First-principles data

SiO<sub>2</sub> (amorphous), one Xe atom, site of lowest insertion energy in one supercell, nearest atom of the unperturbed glass 3.54 Å from its center, tightest contact Xe–O 3.58 Å, thermal motion neglected
functional: r2SCAN+rVV10
remark: a learned potential made the glass
highest harmonic vibrational wavenumber of the guest in the rigid glass: 50 1/cm
rigid-host harmonic frequency ω of guest mode 2 (in descending order of frequency): 30 1/cm
3rd highest harmonic frequency of the guest (host atoms fixed): 20 1/cm